At the r2SCAN+rVV10 level, polar orthorhombic (Pca21) HfO2 with Sc on 6.25% of the cation sites and P on 6.25% of the cation sites (zero external stress, single Hf28Sc2P2O64 SQS cell, concerted ferroelectric switching via tetragonal geometry) (remark: not checked against measurements; the path passes a structure below both polar states; the tetragonal structure is distorted) shows a switching barrier of 27.5 meV per formula unit.
At the LDA level, polar orthorhombic (Pca21) HfO2 with Ti on 6.25% of the cation sites ((001) film, +2% biaxial strain, Hf30Ti2O64 SQS cell, homogeneous polarization switching via Pbcm with O crossing the cation planes) (remark: not checked against measurements) shows a switching barrier of 151.1 meV per formula unit, an energy of the reversed state relative to the start, with the dopants left in place of 0.1 meV per formula unit and a spontaneous polarization (half the charge switched along c) of 70.9 μC/cm².
At the r²SCAN level, wurtzite GaN with 16.7% Zn and 16.7% Ti on the cation sublattice (ε = 0% (biaxial), (0001) film, Ga32Zn8Ti8N48 SQS supercell, collective wurtzite-to-wurtzite inversion via the layered-hexagonal geometry) (remark: not checked against measurements) shows a switching barrier of 407.9 meV per formula unit, an energy of the reversed state relative to the start, with the dopants left in place of -0.2 meV per formula unit and a spontaneous polarization (half the charge switched along c) of 129.6 μC/cm².
At the r²SCAN level, wurtzite GaN with Li on 2.08% of the cation sites and Ti on 4.17% of the cation sites (stress-free, one quasi-random Ga45Ti2LiN48 cell, uniform polarization reversal through the layered hexagonal structure) (remark: not checked against measurements) shows a switching barrier of 425.2 meV per formula unit, an energy of the reversed state relative to the start, with the dopants left in place of -0.7 meV per formula unit and a spontaneous polarization (half the charge switched along c) of 132.5 μC/cm².
At the LDA level, O-deficient orthorhombic Pca2_1 HfO2 with uncompensated vacancies on 3.12% of the O sites ((001) film strained -2% biaxially, Hf32O62 model cell, O migrating across the cation planes during uniform switching via Pbcm) (remark: not checked against measurements) shows a switching barrier of 129.1 meV per formula unit, an energy of the reversed state relative to the start, with the dopants left in place of 0.0 meV per formula unit and a spontaneous polarization (half the charge switched along c) of 66.2 μC/cm².
At the PBEsol level, HfO2:Se in the polar Pca21 orthorhombic phase, 3.12% anion-site substitution (free of stress, Hf32O62Se2 per cell, coherent 180° polarization switching through the tetragonal (t) phase) (remark: not checked against measurements; the tetragonal structure is distorted) shows a switching barrier of 100.9 meV per formula unit, an energy of the reversed state relative to the start, with the dopants left in place of 0.0 meV per formula unit and a spontaneous polarization (half the charge switched along c) of 61.3 μC/cm².
According to r²SCAN, wurtzite AlN with 8.33% Li and 16.7% Hf on the cation sublattice (zero external stress, single Al36Hf8Li4N48 SQS cell, lowest-lying free (unconstrained) switching path found, 48-f.u. cell) (remark: not checked against measurements) has a switching barrier of 65.0 meV per formula unit.
According to HSE06 on r2SCAN+rVV10 geometries, polar orthorhombic (Pca21) HfO2 with Eu on 12.5% of the cation sites and compensating vacancies on 3.12% of the O sites (zero external stress, single Hf28Eu4O62 SQS cell, lowest-lying free (unconstrained) switching path found, 32-f.u. cell) (remark: not checked against measurements) has a switching barrier of 43.2 meV per formula unit.
At the r2SCAN+rVV10 level, polar orthorhombic (Pca21) ZrO2 with Ti on 12.5% of the cation sites ((111)-oriented film at +2% epitaxial strain, biaxial, one Zr28Ti4O64 special quasirandom structure, uniform switching through the t-phase) (remark: not checked against measurements; the polar phase is strongly distorted) shows a switching barrier of 30.2 meV per formula unit, an energy of the reversed state relative to the start, with the dopants left in place of 14.4 meV per formula unit, a spontaneous polarization (half the charge switched along c) of 39.5 μC/cm² and a spontaneous polarization (normal to the film) of 22.6 μC/cm².
According to r2SCAN+rVV10, w-ZnO with Li at 8.33% of the metal sites and charge-balancing vacancies at 4.17% of the O sites (zero external stress, single Zn44Li4O46 SQS cell, lowest-lying free (unconstrained) switching path found, 48-f.u. cell) (remark: not checked against measurements) has a switching barrier of 51.6 meV per formula unit.
According to PBEsol, polar orthorhombic (space group No. 29) HfO2 with Mg on 3.12% of cation sites, compensating V_O on 1.56% and uncompensated V_O on 1.56% of O sites (zero external stress, single Hf31MgO62 SQS cell, lowest-lying free (unconstrained) switching path found, 32-f.u. cell) (remark: not checked against measurements; may be too high; a path that begins at a vacancy wasn't tried) has a switching barrier of 54.2 meV per formula unit.
At the LDA level, polar orthorhombic (Pca21) ZrO2 with Y on 6.25% of the cation sites and W on 3.12% of the cation sites (cell relaxed to zero stress, single Zr29Y2WO64 SQS, all units switched together through Pbcm, oxygen penetrating the cation planes) (remark: not checked against measurements) shows a switching barrier of 130.7 meV per formula unit, an energy of the reversed state relative to the start, with the dopants left in place of 0.3 meV per formula unit and a spontaneous polarization (half the charge switched along c) of 66.4 μC/cm².
At the r²SCAN level, wurtzite GaN with 12.5% Sr and 12.5% Hf on the cation sublattice (σ = 0, Ga36Sr6Hf6N48 SQS (one configuration), homogeneous P reversal, wurtzite → h-BN-like → inverted wurtzite) (remark: not checked against measurements) shows a switching barrier of 335.1 meV per formula unit, an energy of the reversed state relative to the start, with the dopants left in place of -4.6 meV per formula unit and a spontaneous polarization (half the charge switched along c) of 117.9 μC/cm².
At the LDA level, polar orthorhombic (Pca21) HfO2 with Gd on 12.5% of the cation sites and compensating vacancies on 3.12% of the O sites ((001) film with ε_xx = ε_yy = +2% in the film plane, one Hf28Gd4O62 SQS supercell, homogeneous reversal, former spacer layers carrying the polarization afterwards and former polar layers acting as spacers) (remark: not checked against measurements) shows a switching barrier of 40.4 meV per formula unit, an energy of the reversed state relative to the start, with the dopants left in place of 34.3 meV per formula unit and a spontaneous polarization (half the charge switched along c) of 37.1 μC/cm².
According to HSE06 on r2SCAN+rVV10 geometries, polar orthorhombic (Pca21) ZrO2 with Ca on 3.12% of the cation sites and W on 3.12% of the cation sites (cell relaxed to zero stress, single Zr30CaWO64 SQS, all units switched together through Pbcm, oxygen penetrating the cation planes) (remark: not checked against measurements) has a switching barrier of 162.0 meV per formula unit.
At the PBEsol level, wurtzite AlN with 16.7% Mg and 16.7% Zr on the cation sublattice ((0001)-oriented film at -1% biaxial strain, single Al32Mg8Zr8N48 special quasirandom structure, lowest unconstrained polarization-switching path found for 48 formula units) (remark: not checked against measurements) shows a switching barrier of 65.1 meV per formula unit.
According to PBEsol, wz-ZnO with a cation-site Cd concentration of 25% ((0001)-oriented film at -2% biaxial strain, single Zn36Cd12O48 special quasirandom structure, lowest unconstrained polarization-switching path found for 48 formula units) (remark: not checked against measurements) has a switching barrier of 60.9 meV per formula unit.
At the r²SCAN level, polar orthorhombic (Pca21) Hf0.5Zr0.5O2 with Sr on 3.12% of the cation sites and compensating vacancies on 1.56% of the O sites ((111)-oriented film at -1% biaxial strain, single Zr16Hf15SrO63 special quasirandom structure, lowest unconstrained polarization-switching path found for 32 formula units) (remark: not checked against measurements) shows a switching barrier of 39.6 meV per formula unit.
According to r2SCAN+rVV10, wurtzite AlN with 8.33% Sr and 8.33% Hf on the cation sublattice (zero external stress, single Al40Sr4Hf4N48 SQS cell, lowest-lying free (unconstrained) switching path found, 48-f.u. cell) (remark: not checked against measurements) has a switching barrier of 75.4 meV per formula unit.
At the HSE06 on r2SCAN+rVV10 geometries level, polar orthorhombic (Pca21) ZrO2 with Ba on 6.25% of the cation sites and compensating vacancies on 3.12% of the O sites ((001)-oriented film at -2% biaxial strain, single Zr30Ba2O62 special quasirandom structure, lowest unconstrained polarization-switching path found for 32 formula units) (remark: not checked against measurements; the path passes a structure below both polar states) shows a switching barrier of 12.8 meV per formula unit.
At the HSE06 on r2SCAN+rVV10 geometries level, Zn0.67Mg0.33O (wurtzite), Zr content 2.08% of cation sites, compensating cation vacancies 2.08% of cation sites (σ = 0, Zn30Mg16ZrO48 SQS (one configuration), homogeneous P reversal, wurtzite → h-BN-like → inverted wurtzite) (remark: not checked against measurements) shows a switching barrier of 40.9 meV per formula unit.
According to PBEsol, Zn0.67Mg0.33O (wurtzite), Ce content 2.08% of cation sites, compensating cation vacancies 2.08% of cation sites (zero external stress, single Zn30Mg16CeO48 SQS cell, lowest-lying free (unconstrained) switching path found, 48-f.u. cell) (remark: not checked against measurements; its saddle is one of uniform reversal) has a switching barrier of 53.6 meV per formula unit.
According to r²SCAN, polar orthorhombic (Pca21) Hf0.5Zr0.5O2 with La on 6.25% of the cation sites and Ta on 6.25% of the cation sites ((001) film at -2% biaxial strain, one quasi-random Hf14Zr14La2Ta2O64 cell, uniform polarization reversal with oxygen crossing the cation planes, through Pbcm) (remark: not checked against measurements) has a switching barrier of 128.4 meV per formula unit, an energy of the reversed state relative to the start, with the dopants left in place of 0.0 meV per formula unit and a spontaneous polarization (half the charge switched along c) of 68.1 μC/cm².
At the LDA level, polar orthorhombic (Pca21) HfO2 with Sc on 6.25% of the cation sites and compensating vacancies on 1.56% of the O sites ((111) film at -1% biaxial strain, one quasi-random Hf30Sc2O63 cell, uniform polarization reversal with oxygen crossing the cation planes, through Pbcm) (remark: not checked against measurements) shows a switching barrier of 156.0 meV per formula unit, an energy of the reversed state relative to the start, with the dopants left in place of 4.8 meV per formula unit and a spontaneous polarization (half the charge switched along c) of 66.3 μC/cm².